rev-vdW-DF2 run on CuSiTe3 (P-31m) finished: total magnetic moment per atom = 0.00 μB per atom
DFT-r2SCAN run on ScSe (P63/mmc), (10-11) surface finished: surface energy σ = 0.85 J m⁻²
DFT-r2SCAN run on Ca3In2O4 (P-3m1) finished: B_0 = 39 GPa
DFT-r2SCAN run on Na2AgAl4Ge2 (I4/mmm) finished: total magnetic moment per atom = 0.00 μB per atom
DFT-r2SCAN run on Ca6Sn2NCl (Fm-3m) finished: modulus of rigidity = 37 GPa, Young's modulus of elasticity = 87 GPa
DFT-r2SCAN run on ZnInF3 (P63/mmc), (10-12) slab finished: surface energy σ = 0.34 J m⁻²
r2SCAN+rVV10 run on Li5SrMgBi2Sb (R3m) finished: density ρ = 4.95 g/cm3, energy above the lowest-energy combination of other phases = 13 meV atom⁻¹, cohesive energy = 2.72 eV atom⁻¹
DFT-r2SCAN run on ScHfSiAs (R3m) finished: mean atomic volume = 19.9 Å³ per atom